DFT results

* DyNi2P2 in I4/mmm, (103) surface, ending in Ni over P: r²SCAN directionally averaged tensile surface stress 1.8 N/m
* PbO2 in Pnma, (001) surface plane, outermost layer a half layer of O, subsurface Pb, a half layer of O, 2 O, Pb, Pb, 2 O and 2 O: r²SCAN directionally averaged tensile surface stress 1.0 N/m
* Ti6O in P-31m, (0001) surface plane, outermost layer a half layer of O, subsurface 3 Ti: r²SCAN directionally averaged tensile surface stress 0.7 N/m
* face-centered cubic Pd, (111) surface plane, outermost layer Pd, subsurface Pd: r²SCAN directionally averaged tensile surface stress 2.4 N/m
* BaIr2Si9 in C2/c, (111) surface plane, outermost layer BaSi, subsurface 4 Si: r²SCAN directionally averaged tensile surface stress 1.3 N/m
* V5Ge in Cmmm, (110) surface plane, outermost layer a half layer of Ge, subsurface V: r²SCAN directionally averaged tensile surface stress 1.7 N/m
* TmFeO3 in Pnma, (001) surface, ending in 2 O over O: r²SCAN+U (remark: 4f levels left out) directionally averaged tensile surface stress 2.5 N/m
* Sc2S3 in Fddd, (001) surface plane, outermost layer ScS2, subsurface Sc2S2: r²SCAN directionally averaged tensile surface stress 0.1 N/m
* NiCu in P6_3/mmc, (10-10) surface plane, outermost layer Ni, subsurface 2 Cu: r²SCAN directionally averaged tensile surface stress 1.6 N/m
* antimonselite (Sb2Se3), (100) surface plane, outermost layer Se, subsurface Sb: r²SCAN+rVV10 directionally averaged tensile surface stress 0.4 N/m
* LiEu4(CN2)3I3 in P63/mmc, (11-22) surface, ending in half a plane of Eu over half a plane of I, half a plane of N, half a plane of LiC, half a plane of N, half a plane of I, half a plane of Eu and N: r²SCAN directionally averaged tensile surface stress -0.1 N/m
* Y3IrO6 in R-3, (10-11) surface plane, outermost layer a half layer of Ir, subsurface O and O: r²SCAN directionally averaged tensile surface stress -0.6 N/m
* CoGeTe in Pbca, (001) surface, ending in Te over Co: r²SCAN directionally averaged tensile surface stress 1.5 N/m
* Ca2MnWO6 in P21/c, (001) surface, ending in half a plane of Ca over O, O, O, MnW, O, O, O, 2 Ca and O: r²SCAN+U directionally averaged tensile surface stress 0.7 N/m
* PrRhSi2 in Cmcm, (110) surface plane, outermost layer Pr, subsurface Si: r²SCAN directionally averaged tensile surface stress 1.7 N/m
* Au3SnSb2 in I4/mmm, (110) surface, ending in Au3SnSb2 over Au3SnSb2: r²SCAN directionally averaged tensile surface stress 1.0 N/m